DFT results

| compound | system | method | remark | ΔEf w.r.t. 0.5 BaTiO3 + 0.5 NaTaO3 (both perovskite) [meV per formula unit] |
|---|---|---|---|---|
| BaTiO3 (perovskite, 8 f.u. cell, 4 Na in place of Ba, 4 Ta in place of Ti) | single SQS, relaxed to zero stress | DFT (LDA) | not checked against measurements | 143.6 |